Within rev-vdW-DF2, imidazole adsorbed on Mo(110), with half a layer of O in threefold hollows (2×1) (coverage 0.89 per nm², intact) (remark: at best metastable, as a reacted form is lower in r2SCAN+rVV10) is found to have a shortest bond from adsorbate N to surface Mo of 2.30 Å.